{"formula": "Mo3Se5S", "case": "sheet", "xc": "GFN1-xTB (tight binding)", "average in-plane Young's modulus Y2D [N/m]": 74.95}
{"formula": "Al2RhIr", "sg": "P4/mmm, no. 123", "case": "neutral Al antisite on the Rh site, 32-atom host supercell", "xc": "DFT-r2SCAN", "mean radial displacement of the defect's first coordination shell (positive outward) [angstrom]": 0.055, "maximum host-atom displacement Δr_max [angstrom]": 0.055}
{"formula": "TiSiC2(11-20) surface", "sg": "P6_3mc, no. 186", "case": "4.8-Å-thick slab", "xc": "optB88-vdW", "remark": "doubtful: it includes the strain energy of another functional's geometry", "surface energy [J m-2]": 2.21}
{"formula": "CO2 (carbon dioxide)", "sg": "Ima2, no. 46", "case": "P at the O position (site 2 of 3), 4.17% P doping", "xc": "DFT (LDA)", "net magnetic moment of the simulation cell (spin only) [μB]": 1, "largest on-site spin moment [μB]": 0.732}